hydroxylated m-ZrO2(-111) slab with 4.5 bridge-bonded OH per nm² of surface, surface Zr atom (bonded to 6 O, and to O of the adsorbate; 1.3 Å below the adsorbate-free surface's top heavy atom) beside intact adsorbed SiMe3(OEt), surface coverage 0.75 nm⁻² | r²SCAN on r²SCAN+rVV10 geometries (remark: a bond of the surface opens) | Q_Bader of Zr (ground state) 2.67 e | Bader charge on Zr in the core-hole state, including the charge of the hole 2.71 e